amorphous HfO2 with 6.7 OH per nm², In atom (bonded to 3 Cl, and to 2 O of the surface) of intact adsorbed InCl3, coverage 0.84 per nm²; HSE06 ΔSCF on r²SCAN+rVV10 geometries (remark: not checked against measurements; one small patch, and a learned potential made the glass); core-level In 3d5/2 binding-energy shift (relative to In bonded to 3 Cl in gaseous InCl3): -3.12 eV
bare InP(110), surface In atom (bonded to 3 P, and to N of the adsorbate; 0.4 Å below the adsorbate-free surface's top heavy atom; one of 2 alike) beside intact adsorbed Hf(NMe2)4, coverage 0.68 per nm²; r²SCAN ΔSCF on r²SCAN+rVV10 geometries (remark: its lab check passed, but had no case like this); core-level In 3d5/2 binding-energy shift (relative to the substrate's own line): -0.07 eV; initial-state part of the In 3d5/2 shift (relative to the substrate's own line): -0.24 eV; final-state (screening) part of the In 3d5/2 shift (relative to the substrate's own line): 0.17 eV